DFT results

Task: estimate the N12-SX result for a (101̄1)-oriented Rb₂HfCl₆ surface [R3̄, #148] (11.6 Å thick film) (remark: doubtful: it includes the strain energy of another functional's geometry).
Answer: surface energy 0.06 J/m2

Task: estimate the MACE-MPA-0 (machine-learned potential) result for the (100) surface of ScRu2Ga2 [P4/mbm] (14.1 Å film).
Answer: surface energy 1.87 J/m2

Task: estimate the PBEsol result for a (010)-oriented TaNb₂Mo₃ surface [Amm2, #38] (9.6 Å thick film).
Answer: surface energy 3.40 J/m2

Task: estimate the HSEsol result for a (100)-oriented Zr₂PtSi₂Ge surface [Pmn2₁, #31] (8.1 Å thick film) (remark: doubtful: it includes the strain energy of another functional's geometry).
Answer: surface energy 1.81 J/m2

Q: What does MEAM (force field) give for a (110)-oriented Ti₃Co₂ surface [P4/mmm, #123] (6.2 Å thick film)?
A: The surface energy is 2.72 J/m2.

Q: What does MACE-MPA-0 (machine-learned potential) give for a (010)-oriented Mg₂ZrO₄ surface [C2/m, #12] (5.0 Å thick film)?
A: The surface energy is 1.40 J/m2.

Q: What does r²SCAN give for a (110)-oriented RbAgC₂ surface [P4/mmm, #123] (18.9 Å thick film)?
A: The surface energy is 0.16 J/m2.

Q: What does HSE06 give for a (010)-oriented Ag₂AsS₃ surface [Imm2, #44] (22.8 Å thick film) (remark: doubtful: it includes the strain energy of another functional's geometry)?
A: The surface energy is 0.21 J/m2.

Q: What does HSE12 give for a (101̄0)-oriented CoMoP₂ surface [P6₃/mmc, #194] (14.2 Å thick film) (remark: doubtful: it includes the strain energy of another functional's geometry)?
A: The surface energy is 2.34 J/m2.

Task: estimate the HSE06 result for the (100) surface of Sc4SiTe3 [I4/mmm] (14.2 Å film) (remark: doubtful: it includes the strain energy of another functional's geometry).
Answer: surface energy 0.46 J/m2

Task: estimate the N12 result for a (100)-oriented Sr₂PtZn surface [P2₁/m, #11] (11.5 Å thick film) (remark: doubtful: it includes the strain energy of another functional's geometry).
Answer: surface energy 0.51 J/m2

Task: estimate the MACE-MPA-0 (machine-learned potential) result for the (111) surface of delta-TiH2 [Fm-3m] (7.6 Å film).
Answer: surface energy 1.43 J/m2

Task: estimate the PBEsol result for a (100)-oriented ramsdellite TiO₂ surface [Pnma, #62] (4.7 Å thick film).
Answer: surface energy 0.55 J/m2
As measured, TiO2 (rutile, P42/mnm) has a mean surface energy of 2.2 J/m² (anhydrous surface).

Q: What does PBEsol give for a (110)-oriented ordered TaW₀.₂Mo₀.₈ surface [P4/mmm, #123] (4.5 Å thick film)?
A: The surface energy is 3.06 J/m2.

Task: estimate the optB86b-vdW result for a (110)-oriented MgLaAgIn surface [F4̄3m, #216] (10.3 Å thick film) (remark: doubtful: it includes the strain energy of another functional's geometry).
Answer: surface energy 0.98 J/m2

Q: What does HISS give for a (100)-oriented Ni₅Ge surface [C2/m, #12] (14.7 Å thick film) (remark: doubtful: it includes the strain energy of another functional's geometry)?
A: The surface energy is 0.94 J/m2.